Simulation summary

PbGeO3 (space group R-3) by r2SCAN+rVV10 -> crystal density 7.25 g/cm3, cohesive energy (E_coh) 4.83 eV per atom [measured: PbGeO3 (phase not stated): density 6.54 g/cm³ (single crystal)]
RbNa2Zn3As3 (space group P4/nmm) by r2SCAN -> crystal density 4.58 g/cm3, energy above the convex hull of competing phases 24 meV per atom, cohesive energy (E_coh) 2.30 eV per atom